PBE0-D3(BJ) predicts that the gas-phase reaction Pt(CO)4 → Pt(CO)3 + CO (remark: not checked against measurements) has a bond dissociation enthalpy at 298 K of 63.1 kJ/mol and a reaction entropy at 298 K and 1 bar of 155 J/(mol K).

RPBE//r2SCAN+rVV10 predicts that the removal of one surface atom as MoBr5(g) on bare Mo(110) following bromine adsorption, 14.3 × 10¹⁴ cm⁻² Br added (simulation cell with a 0.84 nm² cross-section parallel to the surface) (remark: not checked against measurements; a rebuilt layer, which a real surface needn't reach; an upper bound) has a removal energy (at the easiest site found, with any ligands taken from the surface) of -2.93 eV.

PBE0-D3(BJ)//ωB97X-D3(BJ) gives the appearance of O⁺ from gaseous MnOBr2 under electron impact (co-products: MnBr2 + 2 e⁻) (remark: not checked against measurements; the double hybrid and the other functionals disagree) a thermochemical threshold energy at 0 K of 16.12 eV.

RPBE ΔSCF on r2SCAN+rVV10 geometries gives a Hf atom (in C8H23HfN4; bonded to 4 N) of reacted Hf(NMe2)4 (split into C8H23HfN4 (on W) and H (on W)) on clean (110) surface of tungsten (θ = 0.88 nm⁻²) (remark: its lab check passed, but had no case like this; its calibration, in a metal, may not carry over; other products may be lower; less sure for a transition metal in a compound) a core-level Hf 4f7/2 binding energy (from the Fermi level, calibrated to one measured line) of 15.05 eV.

HSE06 gives interstitial-type H defect near the boundary of non-crystalline Hf0.5Zr0.5O2 on non-crystalline SiO2 (4.5 Å from interface 1 in a-Hf0.5Zr0.5O2, bonded to 1 O for q = +2 and to 1 Hf + 1 Zr for q = -2) (remark: one site in one model; its depth differs with its charge; this method missed its lab check) a transition level above valence band of amorphous Hf0.5Zr0.5O2 (+1/-1) of 3.93 eV, a transition level below conduction band of amorphous Hf0.5Zr0.5O2 (+1/-1) of 1.38 eV, a transition level above valence band of amorphous SiO2 (+1/-1) of 4.64 eV and a transition level below conduction band of amorphous SiO2 (+1/-1) of 2.84 eV.

RPBE gives a 5-atom Ir cluster on Ir(111) (unreacted with the surface) (remark: the same calculation in r2SCAN+rVV10 missed its lab check) an energy of the heaped or upright form less the flat-lying form of 0.47 eV.

optB88-vdW//rev-vdW-DF2 gives Ni(Me-amd)2 adsorbed on Al/Ni-terminated NiAl(110) (Me-amd: N,N'-dimethylacetamidinate) (remark: the same calculation in rev-vdW-DF2 missed its lab check on binding energies) a harmonic free energy of adsorption at 10 Pa (200 °C) of -1.76 eV, a harmonic free energy of adsorption at 10 Pa (300 °C) of -1.41 eV and a harmonic free energy of adsorption at 10 Pa (400 °C) of -1.06 eV.

r2SCAN+rVV10 gives the reaction Hf(NMe2)4 → C8H23HfN4* + H* (by C-H scission; Hf(NMe2)4 = tetrakis(dimethylamido)hafnium) at a full inhibitor layer of 2,2,6,6-tetramethyl-3,5-heptanedione (enol) (bound by Hthd → C11H19O2* + ½ H2; 1.9 per nm²), less one molecule per cell, on bare ruthenium(0001) (cell footprint 1.57 nm²) (remark: not checked against measurements) a transition-state energy (relative to the separated reactants) of -0.81 eV, an activation barrier (from the adsorbed state) of 0.37 eV, a shift of the transition-state energy by the inhibitor (inhibited less uninhibited surface, each at its best site) of 2.76 eV and a reaction energy (from the separated reactants to the adsorbed products) of -1.31 eV.

r2SCAN-D4//ωB97X-D3(BJ) gives the gas-phase dissociative ionization e⁻ + InF3(SMe2) → InF2(SMe2)⁺ + F + 2 e⁻ (remark: not checked against measurements) a thermochemical threshold energy at 0 K of 11.94 eV.

ωB97M-V/SMD//B3LYP-D4 gives the aqueous cleavage of the Hf-O bond of Hf(OH)3-OZr(OH)3 (a cluster model of doped or mixed HfO2) by HF2⁻ (3 further explicit waters, etchant at 1 mol/L, a path on which the metal first binds the new group) (remark: this method missed its lab check; the metal has fewer neighbors than in many solids, so may react far more easily than its film; the metal may hold too few waters; ωB97M-V's barriers on metals are below measured ones; forms with a further bridge, which can be much lower, were left out) a gas-phase electronic part of the Gibbs energy barrier at 25 °C of 62.6 kJ/mol, a continuum solvation part of the Gibbs energy barrier at 25 °C of 5.0 kJ/mol, a zero-point part of the Gibbs energy barrier at 25 °C of -6.7 kJ/mol, a thermal enthalpy part of the Gibbs energy barrier at 25 °C of 0.5 kJ/mol and an entropic (-TΔS) part of the Gibbs energy barrier at 25 °C of -3.2 kJ/mol.

transition-state theory on ωB97M-V//PBE0-D3(BJ) gives the gas-phase reaction In(nPr)3 → InH(nPr)2 + propene (remark: not checked against measurements) a log10 of the high-pressure rate constant in s⁻¹ (200 °C) of -2.4, a log10 of the high-pressure rate constant in s⁻¹ (300 °C) of 0.4 and a log10 of the high-pressure rate constant in s⁻¹ (400 °C) of 2.5.

rev-vdW-DF2//r2SCAN+rVV10 gives the reaction AlMe2(OiPr) → AlMe(OiPr)* + Me* (AlMe2(OiPr) = isopropoxodimethylaluminium) at a full inhibitor layer of acetylacetone (enol) (bound by Hacac → C5H7O2* + ½ H2; 2.7 per nm²) on bare copper(111) (cell footprint 1.48 nm²) (remark: not checked against measurements; the inhibitors move aside, over an unknown barrier) a reaction energy (from the separated reactants to the adsorbed products) of -1.09 eV.

PBEsol ΔSCF on r2SCAN+rVV10 geometries predicts that an F atom (bonded to Si, and to Hf of the surface) of intact adsorbed SiF4 on HfO2 (amorphous, 6.7 surface OH per nm²) (θ = 0.84 nm⁻²) (remark: not checked against measurements; one small patch, and a learned potential made the glass) has a core-level F 1s binding-energy shift (relative to F bonded to Si in gaseous SiF4) of -4.39 eV.

ωB97M-V//ωB97X-D3(BJ) predicts that gaseous GeH(NMe2)2 (name: bis(dimethylamido)hydridogermanium) has a Ge 4p share of the extra electron's orbital in the relaxed anion of 54 %, a Ge 4s share of the extra electron's orbital in the relaxed anion of 20 %, a N 2p share of the extra electron's orbital in the relaxed anion of 11 %, a H 1s share of the extra electron's orbital in the relaxed anion of 9 % and a root-mean-square radius of the extra electron's orbital in the relaxed anion of 1.9 Å.

LAK on r2SCAN geometries predicts that an In atom (bonded to 6 O; 3.78 Å from the defect) at interstitial H (charge -1; as H on metal; nearest metals In at 2.0 Å, In at 2.0 Å, In at 2.8 Å, In at 2.9 Å and In at 3.0 Å) in amorphous In-Ga-Zn-O (In:Ga:Zn = 3:1:1) (remark: such values missed their lab check, which had only other elements; a learned potential made the glass; usually not the lowest form at this charge; includes a lasting rearrangement of the glass) has a quadrupole coupling C_Q of ¹¹⁵In of 196 MHz.

rev-vdW-DF2 predicts that the reaction Si(CH3)(OC(CH3)(CHC(CH3)(O)))* → acac* + SiCH3* on Ni(111) (acac: acetylacetonate) (remark: this method missed its lab check; the saddle has no imaginary mode on a rigid slab) has an activation barrier from the adsorbed reactant of 0.69 eV.

PBE0-D3(BJ)/SMD//B3LYP-D4 gives the aqueous cleavage of the Si-O bond of SiH(OH)2-OSiH3 (a cluster model of hydrogen silsesquioxane) by acid hydrolysis with H3O⁺ (3 further explicit waters, etchant at 1 mol/L, associative path) (remark: this method missed its lab check; probably too high, as the hydronium must stay beside the bond) a Gibbs energy of the reactant complex relative to the separated reactants (25 °C) of 27.8 kJ/mol, a Gibbs energy of the first transition state relative to the separated reactants (Si-O forms and H transfer, 25 °C) of 84.1 kJ/mol, a Gibbs energy of the intermediate relative to the separated reactants (adduct, 25 °C) of 80.7 kJ/mol, a Gibbs energy of the second transition state relative to the separated reactants (Si-O breaks and H transfer, 25 °C) of 80.5 kJ/mol and a Gibbs energy of the product complex relative to the separated reactants (25 °C) of 41.0 kJ/mol.

HSE06 gives an Ir_In center in InP (net spin moment: 1 μB for charge +1, 2 μB for charge 0) (remark: the spin is unsure; such values missed their lab check) a relaxation energy (charge +1, from the geometry of charge 0) of 0.18 eV, a Huang Rhys factor (charge +1, from the geometry of charge 0) of 12, an effective phonon energy (charge +1, along the +1/0 configuration coordinate) of 14 meV, a relaxation energy (charge 0, from the geometry of charge +1) of 0.18 eV, a Huang Rhys factor (charge 0, from the geometry of charge +1) of 12 and an effective phonon energy (charge 0, along the +1/0 configuration coordinate) of 14 meV.

r2SCAN-D4//ωB97X-D3(BJ) gives the gas-phase dissociative electron attachment e⁻ + RhClBr → RhBr⁻ + Cl (remark: not checked against measurements) a thermochemical threshold energy at 0 K of 1.74 eV.

HSEsol predicts that the F_i–As_Si complex in quartz (SiO2) in P3_221 (global-minimum configuration found for each charge state) (remark: not checked against measurements) has a relaxation volume (charge +1, Fermi level at the valence band top) of 2.3 Å³ and a relaxation volume (charge +1, Fermi level at the conduction band bottom) of 19.0 Å³.

r2SCAN+rVV10 gives Si0.5Ge0.5(100)-2×1 with one H per dimer atom, post-adsorption of 4.9 HF/nm² (simulation cell with a 1.23 nm² cross-section parallel to the surface) (remark: a rebuilt layer, which a real surface needn't reach; one random arrangement of the alloy; this method missed its lab check on level shifts) a highest occupied level of the slab (relative to vacuum) of -5.56 eV and a lowest unoccupied level of the slab (relative to vacuum) of -3.89 eV.

LAK ΔSCF on r2SCAN geometries predicts that a Zn atom (neighbours O at 1.90, 2.05, 2.24 and 2.30 Å; H at 1.66 Å; nearest metal In at 3.07 Å; 1.66 Å from the defect) at interstitial H (charge -1; as H on metal; nearest metals Zn at 1.7 Å, In at 1.9 Å, Zn at 3.0 Å, Ga at 3.3 Å and Ga at 3.5 Å) in InGaZnO4 (amorphous, low density, 5.53 g/cm³) (remark: not checked against measurements; a learned potential made the glass; usually not the lowest form at this charge; without the cell's charged background, about 0.2 eV higher per unit of positive charge) has a core-level Zn 2p binding-energy shift (relative to its element's mean in the defect-free film) of 0.06 eV.

r2SCAN+rVV10 predicts that a top Ni atom (originally bonded to 5 Cl) carrying 2 PF3 on NiCl2 (10-14) (simulation cell with a 1.44 nm² cross-section parallel to the surface) (remark: another spin state is close in energy) has a Bader charge of the Ni atom of 0.94 e, a total Bader charge of the ligands of 0.21 e, an outward displacement of the Ni atom of 0.62 Å, a length of the Ni atom's shortest bond to the surface of 2.40 Å and a number of the Ni atom's remaining bonds to the surface of 4.

transition-state theory on optB88-vdW//r2SCAN+rVV10 gives the reaction [C4H9O3P]H* + MoCl5 → [C4H9O3P]MoCl4* + HCl at a full inhibitor layer of butylphosphonic acid (bound by BuPO3H2 + OH* → PC4H10O3* + H2O; 1.4 per nm²), less one molecule per cell, on W native oxide, modeled as a-WO3 with 4.1 OH/nm² (1.46 nm² supercell, gas pressure 10 Pa) (remark: not checked against measurements; from a constrained structure, not a true saddle; one patch of a glass that a learned potential made; the true top may be higher; with estimated vibrations) a log10 of the net rate per site in s⁻¹, ignoring competing reactions (250 °C) of 3.2, a log10 of the net rate per site in s⁻¹, ignoring competing reactions (400 °C) of 2.4 and a log10 of the net rate per site in s⁻¹, ignoring competing reactions (550 °C) of 1.8.

RPBE//rev-vdW-DF2 gives the reaction Co(Me-amd)* → Co(CH3NC(CH3)NCH2)* + H* on Co/Si-terminated CoSi2(110) (Me-amd: N,N'-dimethylacetamidinate) an activation barrier from the adsorbed reactant of 0.88 eV.

ωB97M-V without VV10//ωB97X-D3(BJ) predicts that gaseous Ir(allyl)2 (name: bis(allyl)iridium) (remark: not checked against measurements) has a mean static electronic polarizability of 16.2 Å³.

r2SCAN+rVV10 gives the reaction [C4H7O]* + Ru(PhEt)(Et-chd) → [C4H7O]Ru(PhEt)* + Et-chd (Ru(PhEt)(Et-chd) = (1-ethyl-1,4-cyclohexadiene)(ethylbenzene)ruthenium) at a full inhibitor layer of butanal (bound by butanal → C4H7O* + ½ H2; 5.6 per nm²), less one molecule per cell, on bare TiN(100) surface (cell footprint 1.78 nm²) (remark: not checked against measurements; from a constrained structure, not a true saddle; the true top may be higher) a transition-state energy (relative to the separated reactants) of 2.10 eV and an activation barrier (from the adsorbed state) of 2.86 eV.

optB88-vdW//rev-vdW-DF2 predicts that the dissociation of adsorbed Al(CH3)F2 into adsorbed Al(CH3)F and F on the Al/Ir-terminated IrAl(110) surface (remark: this method puts whole depositions too far uphill) has a reaction energy (each species adsorbed separately) of 0.70 eV.

r2SCAN predicts that vacancy-mediated migration of Cu in VN in P-6m2 (N-site substitutional–vacancy pair, vacancy also on the N site) (remark: this method missed its lab check; an upper bound) has an activation energy of diffusion at a fixed vacancy concentration of 2.44 eV.

one-shot HSE06 on r2SCAN+rVV10 orbitals and geometries gives a freestanding (010)-oriented ZrO2 thin film 6 cation layers thick, cut from the ferroelectric orthorhombic Pca2_1 phase (polar axis along c, under +1.5% biaxial strain, clean surfaces) (remark: not checked against measurements; it may have no barrier to the lower form; only metastable; the k-mesh can miss a band edge) an ionisation energy (mean of both faces) of 8.13 eV, an electron affinity (mean of both faces) of 2.98 eV and a theoretical band gap (counting any surface states) of 5.16 eV.

transition-state theory on CCSD(T)//PBE0-D3(BJ) predicts that the gas-phase reaction Pb(NMe2)2 → PbH(NMe2) + MeN=CH2 (remark: not checked against measurements) has a log10 of the high-pressure rate constant in s⁻¹ (200 °C) of -0.8, a log10 of the high-pressure rate constant in s⁻¹ (300 °C) of 1.7 and a log10 of the high-pressure rate constant in s⁻¹ (400 °C) of 3.5.

PBEsol gives a Mg_Ge center in Ge (net charge -2 e) a distance from Mg to Ge (the 4 nearest Ge) of 2.50 Å.